Calculated properties

Calculations on a boron–hydrogen defect pair (B_{C}–H_{i}) in beta-SiC (3C polytype, charge +1, spin 1/2, about C2v symmetry) with DD-PBE0 on HSE06 geometries (remark: probably depends on the cell's size) yield a total net spin on boron atoms of 0.21 electrons, a total net spin on carbon atoms of 0.64 electrons, a total net spin on hydrogen atoms of 0.01 electrons and a total net spin on silicon atoms of 0.14 electrons.
With DD-PBE0 on HSE06 geometries, we obtain for manganese on the boron site (Mn_{B}) in c-BN (charge +1, spin 1/2, about D2d symmetry, nucleus: Mn with 4 N at 1.75 Å, part of the defect and with the most spin) a ∫(ρ↑ − ρ↓) dV over the atom's Voronoi cell of 1.031 electrons.
With HSE06-D3(BJ)//r2SCAN+rVV10, we obtain for the reaction N-Ti(NH2)2(NMe2)* + NH3 → N-Ti(NH2)3* + HNMe2 (co-reactant's ligand exchange; following N-H* + Ti(NMe2)4 → N-Ti(NMe2)3* + HNMe2 and then N-Ti(NMe2)3* + NH3 → N-Ti(NH2)(NMe2)2* + HNMe2 and then N-Ti(NH2)(NMe2)2* + NH3 → N-Ti(NH2)2(NMe2)* + HNMe2; the grafted Ti is bonded to one NH of the surface) on β-Si3N4(0001) with 6.0 NH2 and 6.0 NH per nm² (1.50 nm² cell) a slab ε_LUMO referenced to the vacuum level (after the step, any evolved gas removed) of -0.86 eV.
Calculations on Cu interstitial at the (0001) I2 stacking fault in Cd1 Se1 (P6_3mc) (charge +1, relative to its lowest site in the bulk on the polar fault's lower-energy side) with HSE06 on r2SCAN geometries (VASP) (remark: not checked against measurements; uncertain by about 0.01 eV from the potential step across the fault) yield a defect site energy at a distance of 1.6 Å from the central plane of the fault in the anion-face direction (coordination: 3 Se) of -0.015 eV.
Calculations on a C atom (bonded to 2 H, N and C) of intact adsorbed BuNH2 on surface-hydroxylated anatase TiO2(001) (4.7 OH_t/nm²) (coverage 0.78 per nm²) with PBEsol ΔSCF on r2SCAN+rVV10 geometries (remark: not checked against measurements; the real surface's full reconstruction is left out; at best metastable, as a reacted form is lower) yield a core-level C 1s binding-energy shift (relative to C bonded to 2 H, N and C in gaseous BuNH2) of 0.07 eV.
With r2SCAN+rVV10, we obtain for 2H-phase MoTe2 (P63/mmc) with 12.5% substitution of Re for Mo (dopant density 1.6×10²¹ cm⁻³) (bulk layered crystal, periodic array of neutral dopants, at the undoped r2SCAN+rVV10 lattice, a competing form, site symmetry -6m2) (remark: not checked against measurements) a relative energy with respect to the preferred configuration with site symmetry mm2 of 0.10 eV, a mean NN distance dNN of Re of 2.689 Å and a Re displacement from the substitutional site of 0.00 Å.
Calculations on an O atom (bonded to 2 Ga and 1 Zn; 3.74 Å from the defect) at an O vacancy (charge +2; the missing O was bonded to 2 Ga and 1 Zn; nearest metals Zn at 2.2 Å, In at 2.5 Å, Ga at 2.7 Å, Ga at 3.0 Å and Zn at 3.2 Å) in amorphous phase of In-Ga-Zn-O with 2:3:1 cation stoichiometry with r2SCAN (remark: not checked against measurements; a learned potential made the glass; without the cell's charged background, about 0.2 eV higher per unit of positive charge; with the core hole its sign may differ) yield an initial-state O 1s core-level shift (CLS) from the mean O binding energy in the defect-free film of 0.10 eV and an initial-state O 1s core-level shift (CLS) from the same atom's binding energy in the pristine structure of -0.01 eV.
Calculations on a surface Zr atom (bonded to 6 O, and to Cl of the adsorbate; 1.3 Å below the adsorbate-free surface's top heavy atom; one of 2 alike) beside reacted SiH3Cl (split into SiH3 (on O) and Cl (on Zr)) on clean monoclinic ZrO2(-111) surface (coverage 0.75 per nm²) with HSE06 ΔSCF on r2SCAN+rVV10 geometries (remark: its lab check passed, but had no case like this; its calibration, in a metal, may not carry over; other products may be lower; less sure for a transition metal in a compound) yield a Zr 3d5/2 BE (vs. E_vac of the adsorbate-free surface, one-point calibration to experiment) of 186.83 eV.
Calculations on a hafnium–silicon defect pair (Hf_{Al}–Si_{Al}) in sapphire (Al2O3) (charge +1, spin 1/2, about C3 symmetry) with DD-PBE0 on HSE06 geometries (remark: this charge is never the stable one) yield a total net spin on aluminum atoms of 0.01 electrons, a total net spin on hafnium atoms of 0.12 electrons, a total net spin on oxygen atoms of 0.44 electrons and a total net spin on silicon atoms of 0.43 electrons.
With rev-vdW-DF2, we obtain for the band of the bend of CH bonded to two C and Ru (mixed with the C-C stretch of CH bonded to two C and Ru; the highest in wavenumber of 6 such; 2 modes per cell) at the reacting site after the step O-H* + RuCpEt(CO)2 → O-Ru(C5H5)(CO)2* + C2H6 on hydroxylated (101) face of α-cristobalite SiO2 with 4.9 OH nm⁻² present as single silanols (1.6 nm² cell) (remark: not checked against measurements; the product may have lower forms) an infrared intensity per cell for polarization perpendicular to the surface of 6.2 km/mol.
With r2SCAN+rVV10, we obtain for one H2O molecule in glassy CaMgSi2O6 (at one cell's bottleneck, in a ring of 3 Mg, 2 Si and 5 O atoms, centred 1.52 Å from the nearest atom of the undisturbed glass, closest contact H to O 1.54 Å, at the transition state) (remark: a learned potential made the glass; bonds of the glass change; for the intact gas, which may also react with the glass; one of the path's saddles is unconfirmed, so the barrier may be too low; a lower path may be missing) a guest harm. vib. freq. (7th highest, glass fixed) of 400 1/cm and a guest harm. vib. freq. (8th highest, glass fixed) of 380 1/cm.
Calculations on a C atom (in C2H5Zn; bonded to 3 H and C) of the adsorbed product of the step O-H* + ZnEt2 → O-ZnEt* + C2H6 on Si0.5Ge0.5(100) with Si–OH and Ge–H on every dimer, alternating sides along the dimer row (coverage 0.82 per nm²) with PBEsol ΔSCF on r2SCAN+rVV10 geometries (remark: its lab check passed, but had no case like this; one random arrangement of the alloy; the product may have lower forms) yield a C 1s BE (vs. E_vac of the adsorbate-free surface, one-point calibration to experiment) of 289.73 eV.
With G0W0@ωB97X-D3(BJ)//ωB97X-D3(BJ), we obtain for gaseous SiCl2I2 (name: dichlorodiiodosilane) a BE of occupied level 1 (levels counted from the highest, degeneracies grouped) of 10.0 eV, a BE of occupied level 2 (levels counted from the highest, degeneracies grouped) of 10.2 eV, a BE of occupied level 3 (levels counted from the highest, degeneracies grouped) of 10.5 eV, a BE of occupied level 4 (levels counted from the highest, degeneracies grouped) of 10.8 eV, a BE of occupied level 5 (levels counted from the highest, degeneracies grouped) of 11.5 eV and a BE of occupied level 6 (levels counted from the highest, degeneracies grouped) of 12.3 eV.
Calculations on the reaction SiH2Cl2* → SiH2Cl* + Cl* on Si-terminated CoSi2(111) precovered with 2.7 Me-amd per nm² (1.49 nm² cell, Me-amd: N,N'-dimethylacetamidinate) with rev-vdW-DF2 (remark: the layer has a lower arrangement that the search missed; the barrier may be too low, as DFT didn't follow the whole path) yield a transition-state Cl–Si bond length for the bond being broken of 2.78 Å, an abs(ν_imag) at the TS, rigid slab of 87 1/cm, a total net Bader charge of the adsorbed species in the TS geometry of -0.65 e and a zero-point vibrational energy correction to the forward reaction barrier of -0.03 eV.
Calculations on Pt(cod)* + O* → Pt* + cyclo[CH(O)CH2CH2CHCHCH2CH2CH]* on Pt(111) (cod: 1,5-cyclooctadiene) with harmonic transition-state theory on rev-vdW-DF2 (remark: this method missed its lab check on barriers; the saddle is only one stage's, and another may be higher; DFT didn't follow the whole path) yield a 200 °C forward rate constant per site at unit coverages, log10(k/s⁻¹) of -15.0, a 300 °C forward rate constant per site at unit coverages, log10(k/s⁻¹) of -10.3, a 400 °C forward rate constant per site at unit coverages, log10(k/s⁻¹) of -7.1 and a log10 of the reverse rate constant in s⁻¹ at 300 °C, per site at unit coverages of 2.6.
With PBEsol, we obtain for a single iron adatom at a close-packed step of Mo(110) (remark: the same calculation in r2SCAN+rVV10 missed its lab check on barriers) an Ea for hopping on the upper terrace of 0.489 eV, an edge-diffusion activation barrier at the lower step edge (hop mechanism) of 0.504 eV, an energy barrier for an adatom at the upper step edge to hop down to the lower terrace of 1.030 eV, an EES (hopping), descent saddle relative to terrace saddle of 0.811 eV, a push-out barrier for step descent, from the upper edge of 0.744 eV and an additional step-edge barrier for exchange descent, taken as descent saddle energy minus terrace saddle energy of 0.525 eV.
With r2SCAN+rVV10, we obtain for one N2 molecule in glassy Sc2O3 (at one cell's bottleneck, in a ring of 5 Sc and 5 O atoms, centred 1.62 Å from the nearest atom of the undisturbed glass, closest contact N to O 2.15 Å, at the transition state) (remark: a learned potential made the glass; bonds of the glass change; for the intact gas, which may also react with the glass; the gas is partly an ion, which semilocal DFT favours; a lower path may be missing) a q_Bader(molecule) of -0.33 e, a bond distance within the molecule of 1.129 Å, a greatest distance moved by any atom of the glass of 1.53 Å and a glass strain energy of 1.99 eV.
With rev-vdW-DF2, we obtain for the reaction Pt(CH3)2(CO)2* → Pt(CH3)(CO)2* + CH3* on Si-terminated PtSi(011) (axes b < a < c) precovered with 3.8 N(CH3)2 per nm² (1.58 nm² cell) a transition-state Pt–C bond length for the bond being broken of 2.37 Å, an abs(ν_imag) at the TS, rigid slab of 149 1/cm, a total net Bader charge of the adsorbed species in the TS geometry of -1.27 e and a zero-point vibrational energy correction to the forward reaction barrier of -0.06 eV.
With harmonic transition-state theory on r2SCAN+rVV10//rev-vdW-DF2, we obtain for the reaction Mo((CH3)3CNH)((CH3)3CN)(NH)* → Mo((CH3)3CNH)((CH3)3CN)N* + H* on Mo/N-terminated β-Mo2N(001) (remark: the same calculation in rev-vdW-DF2 missed its lab check on barriers) a log10 of the forward rate coefficient in s⁻¹ at 200 °C of 5.1, a log10 of the forward rate coefficient in s⁻¹ at 300 °C of 6.5, a log10 of the forward rate coefficient in s⁻¹ at 400 °C of 7.5 and a log10 of the reverse rate constant in s⁻¹ at 300 °C, per site at unit coverages of 3.9.
Calculations on the reaction Ru(EtCp)(dmpd)* → Ru(CH3C(CH2)CHC(CH2)CH2)(EtCp)* + H* on Ru(10-15) precovered with 5.9 CO per nm² (1.69 nm² cell, dmpd: 2,4-dimethylpentadienyl) with rev-vdW-DF2 (remark: this method missed its lab check on clean surfaces' barriers) yield an intrinsic activation energy of the surface step, from the adsorbed reactant of 0.85 eV.
Calculations on Mg on Hf's site next to a vacancy of O in monoclinic HfO2 (P21/c) (on the O site with 3 Hf neighbours at a mean 2.08 Å, net spin 0 μB at charge +2 and 1 μB at charge +1) with HSE06 (remark: one charge is never the lowest (negative U); one vibration describes it poorly; such values missed their lab check) yield an effective vibrational quantum ħΩ at charge +2 along the generalized coordinate Q between charge states +2 and +1 of 75 meV, a Huang–Rhys factor in charge state +1, starting from the geometry of charge state +2 of 130 and an effective vibrational quantum ħΩ at charge +1 along the generalized coordinate Q between charge states +2 and +1 of 29 meV.
With r2SCAN on HSE06 geometries, we obtain for Na on Mg's site next to interstitial H in MgO (Fm-3m) (charge -1, spin 1/2, about C3v symmetry, nucleus: O with 1 H at 1.95 Å, 5 Mg at 1.98 to 2.17 Å and 1 Na at 2.30 Å, 1.95 Å from the atom with the most spin, mean of 3 alike) (remark: this charge is never the stable one) a ¹⁷O quadrupolar coupling constant CQ of 1.24 MHz and a ∫(ρ↑ − ρ↓) dV over the atom's Voronoi cell of 0.111 electrons.
Calculations on the C_Si substitutional defect near the nitrided SiO2/4H-SiC(11-20) interface (2.3 Å into the 4H-SiC from interface 1, at a site bonded to 3 C + 1 N) with TASK (remark: one site in one model; a metastable level in HSE06; the same calculation in HSE06 missed its lab check) yield a position of the 0/-1 charge transition level relative to the valence-band maximum of 4H-SiC of 2.85 eV.
With transition-state theory on ωB97M-V//r2SCAN+rVV10, we obtain for the ligand transfer F* + BF2Cl → Cl* + BF3, which hands Cl to a top Hf atom (originally bonded to 6 F) on HfF4(100) (1.52 nm² cell) (remark: r2SCAN+rVV10 missed its lab check on barriers; the products lie above the transition state) a common logarithm of the elementary-step rate constant in s⁻¹ at 150 °C, referenced to the adsorbed state of 11.3, a common logarithm of the elementary-step rate constant in s⁻¹ at 250 °C, referenced to the adsorbed state of 11.7 and a common logarithm of the elementary-step rate constant in s⁻¹ at 350 °C, referenced to the adsorbed state of 11.9.